First-principles data

formula & space group & case & method & result \\
\hline
orthorhombic thallium platinum selenide (Tl2PtSe2) & Pbam, #55 & - & r2SCAN+rVV10 & ρ 9.80 g/cm³; E_hull (compound itself excluded from the hull) 11 meV atom⁻¹; cohesive energy 3.66 eV per atom \\
HfNiSi & Pnma & - & r2SCAN, harmonic & min ω_opt(Γ) (r2SCAN, < 0 if imaginary) 110 1/cm; highest Γ-point phonon frequency without LO-TO splitting (r2SCAN) 405 1/cm; lowest r2SCAN vibrational frequency among modes that double the unit cell (negative for an imaginary mode) 74 1/cm; wavenumber of the largest imaginary mode at the r²SCAN level (written as negative, 0 if absent) 0 1/cm; highest frequency in the r²SCAN phonon dispersion 419 1/cm; first moment of the normalized r2SCAN phonon density of states 226 1/cm \\
Ga3O3N & P63/m & - & DFT-HSE06 & average volume per atom 13.1 Å³ per atom \\
tetragonal As1 B2 P1 & P-4m2, #115 & - & DFT-r2SCAN & formation energy -0.28 eV per atom \\
CH2O2F2·HF & P-1 & - & DFT-HSE06 & calculated smallest direct gap 9.17 eV \\
monoclinic yttrium platinum oxide (Y8Pt8O27) & C2, #5 & - & DD-r2SCANH with spin-orbit coupling & calculated electronic band gap 2.18 eV \\
La2SiP2O2 & Ibam & - & DFT-r2SCAN & ρ 4.88 g/cm³; E_hull (compound itself excluded from the hull) 96 meV atom⁻¹; cohesive energy 5.81 eV per atom \\
LiB12 & I-42m & - & DFT-r2SCAN & E_hull (compound itself excluded from the hull) 108 meV atom⁻¹; DOS at the Fermi level 0.21 per eV per atom \\
SiO2 & P-4 & - & DFT-PBEsol & piezoelectric coefficient e_33 along the direction of its maximum 0.02 C/m²; d_33,max 0.8 pC/N; largest shear component of the piezoelectric tensor d_ij 2.5 pC/N; hydrostatic piezoelectric charge coefficient 0.0 pC/N; largest squared coupling factor of the longitudinal thickness mode 0.1 %; k²_max (thickness-shear mode) 0.1 % \\
rhombohedral lithium copper oxide (LiCuO2) & R-3m, #166 & - & r2SCAN+U+rVV10 & average volume per atom 8.5 Å³ per atom \\
triclinic Ca1 Li3 O5 Sb1 & P-1, #2 & - & DFT-r2SCAN & ρ 4.01 g/cm³; E_hull (compound itself excluded from the hull) 26 meV atom⁻¹; cohesive energy 4.57 eV per atom \\
triclinic lanthanum tantalum oxide (LaTa7O19) & P1, #1 & temperature: 300 & Boltzmann equation in r2SCAN & average lattice thermal conductivity at room temperature from the Boltzmann transport equation with r2SCAN 4.56 W m-1 K-1; r2SCAN phonon thermal conductivity κ_ph in the direction of poorest heat conduction at room temperature 1.96 W m-1 K-1; κ_ph anisotropy (most conductive over least conductive direction) at room temperature in r2SCAN 4.6; r2SCAN average phonon linewidth-to-frequency ratio at room temperature 2.8 %; wave-like tunneling fraction of the lattice thermal conductivity at room temperature from the Boltzmann transport equation with r2SCAN 16.01 % \\